Simulation summary

Within DFT-r2SCAN, Cu7Al (space group Fm-3m) is found to have a ⟨ε2^inter⟩ (λ = 800–2500 nm) of 24.0, a ⟨σ_abs⟩/V over the 700–1350 nm band for a small sphere in H₂O of 1.4 μm² per μm³ and a ⟨σ_abs⟩/V over the 400–700 nm band for a small sphere in H₂O of 28.4 μm² per μm³.